Simulation summary

Na3Al2V3O12 (space group Ia-3d), v(O)⁰ center, oxygen-rich environment | r²SCAN+U | E_form 5.18 eV
RhPtSb (210) surface (space group Pnma) | r2SCAN meta-GGA | work function 4.75 eV
Ir2Ga (space group P4/mmm), (001) surface | r2SCAN meta-GGA | surface energy γ 1.64 J/m²
Pd31Se6 (space group Cmm2) | r²SCAN+rVV10 | ρ 10.10 g/cm^3 | formation energy ΔE_cp relative to the most competing phases 55 meV atom⁻¹ | cohesive energy per atom 4.25 eV per atom | total DOS at the Fermi energy 1.28 per eV per atom